Calculated properties

Formula & Space group & Method & Result \\
\hline
MnZr$_6$Cl$_{15}$ & Im$\bar{3}$m & r2SCAN+rVV10 & states at the Fermi level per eV per atom of its element (Mn 3d) 0.006; states at the Fermi level per eV per atom of its element (Zr 4d) 0.14; states at the Fermi level per eV per atom of its element (Cl 3p) 0.007 \\
Sr$_2$Au$_3$Al$_4$Sb & P$\bar{4}$m2 & r²SCAN & states at the Fermi level per eV per atom of its element (Sr 4d) 0.49; states at the Fermi level per eV per atom of its element (Au 5d) 0.084; states at the Fermi level per eV per atom of its element (Al 3p) 0.40; states at the Fermi level per eV per atom of its element (Sb 5s) 0.040; states at the Fermi level per eV per atom of its element (Sb 5p) 0.31 \\
NbCo$_2$Zn & Fm$\bar{3}$m & r²SCAN & states at the Fermi level per eV per atom of its element (Nb 4d) 0.37; states at the Fermi level per eV per atom of its element (Co 3d) 0.29; states at the Fermi level per eV per atom of its element (Zn 3d) 0.011 \\
Ca$_2$Ag$_3$AuGa$_4$ & P$\bar{4}$m2 & r²SCAN & states at the Fermi level per eV per atom of its element (Ca 3d) 0.42; states at the Fermi level per eV per atom of its element (Ag 4d) 0.068; states at the Fermi level per eV per atom of its element (Au 5d) 0.12; states at the Fermi level per eV per atom of its element (Ga 4s) 0.051; states at the Fermi level per eV per atom of its element (Ga 4p) 0.56 \\
Ag2BiSbTe4 & I-4m2 & r2SCAN+rVV10 & states at the Fermi level per eV per atom of its element (Te 5p) 0.18 \\
Co$_3$Ni$_8$ & C2/m & r²SCAN & states at the Fermi level per eV per atom of its element (Co 3d) 0.86; states at the Fermi level per eV per atom of its element (Ni 3d) 0.72 \\
YCuGa & P$\bar{6}$m2 & r²SCAN & states at the Fermi level per eV per atom of its element (Y 4d) 0.78; states at the Fermi level per eV per atom of its element (Cu 3d) 0.097; states at the Fermi level per eV per atom of its element (Ga 4s) 0.016; states at the Fermi level per eV per atom of its element (Ga 4p) 0.43 \\
ZrSiSb$_2$ & Pm & r²SCAN & states at the Fermi level per eV per atom of its element (Zr 4d) 0.057; states at the Fermi level per eV per atom of its element (Si 3p) 0.021; states at the Fermi level per eV per atom of its element (Sb 5s) 0.003; states at the Fermi level per eV per atom of its element (Sb 5p) 0.037 \\